Computed values

Within r2SCAN+rVV10 with HSE06 band edges, Bi2Se3 on MgPSe3 (remark: this method failed a lab check: barrier for holes) is found to have a valence band step from the top layer to the bottom layer of -0.307 eV.
Within r2SCAN+rVV10 with HSE06 band edges, a bilayer with MoTeSe on top of Mo0.25W0.75Te2 (remark: this method failed a lab check: barrier for holes) is found to have a valence band step from the top layer to the bottom layer of 0.859 eV.
Within r2SCAN+rVV10 with HSE06 band edges, a bilayer with MoTeS on top of Mo0.25W0.75Se2 (remark: this method failed a lab check: barrier for holes) is found to have a valence band step from the top layer to the bottom layer of 0.854 eV.
a bilayer with PtTeSe on top of PtSSe was studied in r2SCAN+rVV10 with HSE06 band edges (remark: this method failed a lab check: barrier for holes), where its valence band step from the top layer to the bottom layer equals -0.434 eV.
a bilayer with PtSe2 on top of HgI2 was studied in r2SCAN+rVV10 with HSE06 band edges (remark: this method failed a lab check: barrier for holes), where its valence band step from the top layer to the bottom layer equals -0.596 eV.
a bilayer with MgAl2S4 on top of PdSe2 was studied in r2SCAN+rVV10 with HSE06 band edges (remark: this method failed a lab check: barrier for holes), where its valence band step from the top layer to the bottom layer equals 0.0174 eV.
WSe2 on MoTe2 was studied in r2SCAN+rVV10 with HSE06 band edges (remark: this method failed a lab check: barrier for holes), where its valence band step from the top layer to the bottom layer equals 0.123 eV.
Within r2SCAN+rVV10 with HSE06 band edges, a bilayer with MoSi2N4 on top of Mo0.5W0.5S2 (remark: this method failed a lab check: barrier for holes) is found to have a valence band step from the top layer to the bottom layer of -0.123 eV.
a bilayer with Sb2Te3 on top of ZrSeS was studied in r2SCAN+rVV10 with HSE06 band edges (remark: this method failed a lab check: barrier for holes), where its valence band step from the top layer to the bottom layer equals -0.935 eV.
Within r2SCAN+rVV10 with HSE06 band edges, a bilayer with MoSeTe on top of MgAl2S4 (remark: this method failed a lab check: barrier for holes) is found to have a valence band step from the top layer to the bottom layer of -0.972 eV.
a bilayer with GaS on top of HgI2 was studied in r2SCAN+rVV10 with HSE06 band edges (remark: this method failed a lab check: barrier for holes), where its valence band step from the top layer to the bottom layer equals 0.370 eV.
a bilayer with Mo0.5W0.5S2 on top of SnSb2Te4 was studied in r2SCAN+rVV10 with HSE06 band edges (remark: this method failed a lab check: barrier for holes), where its valence band step from the top layer to the bottom layer equals 1.00 eV.
Within r2SCAN+rVV10 with HSE06 band edges, a bilayer with PtTe2 on top of GaSe (remark: this method failed a lab check: barrier for holes) is found to have a valence band step from the top layer to the bottom layer of -1.79 eV.
Within r2SCAN+rVV10 with HSE06 band edges, a bilayer with BiClTe on top of MoTe2 (remark: this method failed a lab check: barrier for holes) is found to have a valence band step from the top layer to the bottom layer of 0.904 eV.
a bilayer with WSi2N4 on top of BiITe was studied in r2SCAN+rVV10 with HSE06 band edges (remark: this method failed a lab check: barrier for holes), where its valence band step from the top layer to the bottom layer equals -0.0639 eV.
a bilayer with PtS2 on top of InSe was studied in r2SCAN+rVV10 with HSE06 band edges (remark: this method failed a lab check: barrier for holes), where its valence band step from the top layer to the bottom layer equals 0.407 eV.